First-principles data

In7GaSe5S3 [P3m1], P substituting for S (site 3 of 3), 1 in 12 / r2SCAN+D3(BJ) / unit-cell edge length a 3.940 Å / c-axis lattice parameter 33.05 Å / average bond length at the dopant site (3 nearest neighbors) 2.502 Å / relative change in volume per atom -0.047 %
tetragonal SrLaCo2O5 [P4/mmm, No. 123] / r²SCAN / unit-cell edge length a 3.916 Å / c-axis lattice parameter 7.421 Å / density 6.194 g/cm^3 / nearest-neighbor distance averaged over all atoms 2.082 Å / average distance between Sr and its 12 nearest neighbours 2.854 Å
tetragonal Ru5Sn7 [I4mm, No. 107], point defect In_Sn (site 3 of 3), 1 in 21 / r²SCAN / unit-cell edge length a 8.629 Å / c-axis lattice parameter 6.307 Å / average bond length at the dopant site (5 nearest neighbors) 2.775 Å / relative change in volume per atom -0.055 %
InMoO4F [C2/m], V substituting for Mo, 1 in 4 / HSE / unit-cell edge length a 9.199 Å / cell parameter along the b axis 7.059 Å / c-axis lattice parameter 8.832 Å / average bond length at the dopant site (4 nearest neighbors) 1.708 Å / relative change in volume per atom 0.027 %
tetragonal CoCu7 [P4/mmm, No. 123], point defect Mn_Co, 1 in 4 / GGA-PBEsol / unit-cell edge length a 3.569 Å / c-axis lattice parameter 7.099 Å / average bond length at the dopant site (12 nearest neighbors) 2.536 Å / relative change in volume per atom 0.818 %
Ba2AgZn4Ge3 [P-4m2], In substituting for Ag, 1 in 4 / r²SCAN / unit-cell edge length a 4.518 Å / c-axis lattice parameter 10.75 Å / average bond length at the dopant site (4 nearest neighbors) 2.675 Å / relative change in volume per atom 0.653 %
trigonal HfCo3Al2 [P-3m1, No. 164], point defect Zn_Co (next to 4 Al and 4 Hf), 1 in 18 / GGA-PBEsol / unit-cell edge length a 4.155 Å / c-axis lattice parameter 10.24 Å / average bond length at the dopant site (8 nearest neighbors) 2.612 Å / relative change in volume per atom 1.059 %
NiFe [P63/mmc], Cu substituting for Ni, 1 in 18 / GGA-PBEsol / unit-cell edge length a 2.480 Å / c-axis lattice parameter 8.109 Å / average bond length at the dopant site (12 nearest neighbors) 2.491 Å / relative change in volume per atom 0.317 %
Mn2CoSn [F-43m], Mo substituting for Mn (next to 4 Co and 4 Mn), 1 in 16 / GGA-PBEsol (remark: doubtful: the cells may be in different spin or electronic states, so their differences needn't come from the stated change) / unit-cell edge length a 5.939 Å / average bond length at the dopant site (8 nearest neighbors) 2.592 Å / relative change in volume per atom 1.114 %
NiZnGa [P42/mmc] / r²SCAN / unit-cell edge length a 4.135 Å / c-axis lattice parameter 5.170 Å
tetragonal strontium hafnate [I4/mcm, No. 140], point defect Lu_Sr, 1 in 6 / r²SCAN / unit-cell edge length a 5.702 Å / c-axis lattice parameter 8.293 Å / relative change in volume per atom -1.418 %
tetragonal In2Al3Sb5 [I-4m2, No. 119] / r²SCAN / unit-cell edge length a 4.472 Å / c-axis lattice parameter 31.62 Å